Simulation summary

Si(100)-(2×1) surface made up of H–Si–Si–NH₂ dimers with all NH₂ groups on one side of the row, band of the bend of SiH bonded to three Si (4 modes per cell) at the reacting site before the step N-H* + MoO2Cl2 → N-MoO2Cl* + HCl, 1.2 nm² surface cell
functional: rev-vdW-DF2
intensity-weighted mean harmonic frequency: 590 cm-1

InGaZnO₄ in the amorphous state, In atom (with a share of the trapped electrons; neighbours O at 2.21 and 2.41 Å; nearest metal Zn at 3.42 Å; 3.1 Å from the defect) at interstitial H (charge -1; as a hydroxyl; nearest metals Ga at 2.4 Å, In at 2.5 Å, In at 2.7 Å, In at 2.9 Å and In at 3.1 Å)
functional: LAK on r2SCAN geometries
remark: such values missed their lab check, which had only other elements; a learned potential made the glass; metals trap two of the electrons, and in HSE06 such forms are almost never as stable as charge +1; includes a lasting rearrangement of the glass
¹¹⁵In NMR quadrupolar coupling parameter C_Q: -305 MHz
asymmetry parameter η of the electric field gradient tensor: 0.55

an isolated pair of neutral Be and Tl atoms, lowest electronic state found, head-on collision, by centre-of-mass energy
functional: scalar-relativistic Hartree-Fock
remark: not checked against measurements; lacks spin-orbit coupling, which matters here
classical turning point at 1 eV: 2.045 Å
classical turning point at 3 eV: 1.752 Å
classical turning point at 10 eV: 1.422 Å
classical turning point at 30 eV: 1.130 Å
classical turning point at 100 eV: 0.845 Å
classical turning point at 300 eV: 0.616 Å

reaction N2H4* → NH2NH* + H* on Ru(0001) precovered with 0.6 cymene per nm², 1.59 nm² cell, cymene: p-cymene
functional: RPBE//rev-vdW-DF2
remark: the clean surface's cell may differ in width
change in transition-state energy from the clean surface, with both energies relative to the gas: 0.16 eV

amorphous Al₂O₃ surface with an OH density of 7.2 nm⁻², reaction O-[C3H9Si]* + MoOCl4 → O-MoCl4(O[C3H9Si])* at a full inhibitor layer of (dimethylamino)trimethylsilane (bound by SiMe3(NMe2) + H* → SiC3H9* + C2H7N; 2.7 per nm²), surface cell area 1.11 nm²
functional: r2SCAN+rVV10
remark: an unconfirmed saddle; one patch of a glass that a learned potential made; the slab has a lower form
min of the two reacting Si-O distances at the TS: 1.93 Å
longer forming-or-breaking Si-O distance at the TS: 2.20 Å
reacting Mo···O separation at the transition state: 1.96 Å

zinc orthostannate in P4_122, B-for-Zn substitution, substitutional 4a site bonded to 6 O, mean bond length at the site 2.13 Å, atoms exchanged with the pure elemental phases
functional: r2SCAN with HSE06 band edges
remark: not checked against measurements
formation energy ΔEf with the Fermi level at the center of the bandgap: -1.58 eV
favored charge state for the Fermi level at the gap center: 1 e

reaction SiH3I* → SiH3* + I* on Si-terminated ZrSi2(021) (axes c < a < b)
functional: rev-vdW-DF2
remark: this method missed its lab check
forward activation barrier from the adsorbed reactant: 0.01 eV
saddle-point energy with respect to the gaseous reactant: -0.57 eV

monoclinic (P21/c) ZrO2 with Y on 9.38% of the cation sites and V on 9.38% of the cation sites, stress-free, one quasi-random Zr26Y3V3O64 cell
functional: PBEsol
remark: not checked against measurements
smallest pseudocubic lattice constant: 5.124 Å
length of the middle pseudocubic axis: 5.176 Å
longest pseudocubic lattice constant: 5.351 Å

pristine (100) surface of TiN, reaction WF6 → WF5* + F* at a full inhibitor layer of acetylacetone (enol) (bound by Hacac → C5H7O2* + ½ H2; 3.4 per nm²), surface cell area 1.78 nm²
functional: r2SCAN+rVV10
remark: not checked against measurements; a product has no bond to the surface, and might desorb; its electronic state is in doubt
ΔEr for forming the adsorbed products from the non-interacting reactants: -0.67 eV

polar orthorhombic (Pca21) HfO2 with W on 12.5% of the cation sites and compensating vacancies on 6.25% of the cation sites, stress-free, one quasi-random Hf26W4O64 cell, uniform polarization reversal with the polar and spacer layers swapping roles
functional: r2SCAN
remark: not checked against measurements
ferroelectric switching barrier: 13.3 meV per formula unit
relative energy of the reversed state (initial state = 0, dopants not redistributed): 2.3 meV per formula unit
half the switched polarization along c: 38.5 μC cm⁻²

clean Cu(111) surface, C atom (bonded to 2 H, N and C) of intact adsorbed BuNH2, surface coverage 1.14 nm⁻²
functional: PBEsol ΔSCF on r2SCAN+rVV10 geometries
remark: its lab check passed, but had no case like this; the hole is probably overscreened in this small cell
Fermi-referenced C 1s XPS binding energy calibrated to a single measured peak: 285.89 eV

disordered bcc W₀.₇₅Mo₀.₂₅ alloy slipped on (110) by half the Burgers vector 1/2[11̄1], without solute segregation
functional: r2SCAN
remark: rough
expansion normal to the fault plane: 0.20 Å